Computed values

P at the Σ19 (116) symmetric tilt grain boundary about [1-10] in bcc Mo, substituting for Mo 0.9 Å from the boundary plane, one solute atom per 0.61 nm²; r²SCAN (remark: this method missed its lab check); segregation energy from a substitutional site in bulk Mo (negative if bound) -2.28 eV